With r2SCAN meta-GGA, we obtain for BEL (C2/c, monoclinic) an ε_inf of 4.23, a lowest zone-center optical phonon frequency of 56 cm^-1 and a highest optical phonon frequency for q → 0 including the nonanalytic term of 909 cm^-1.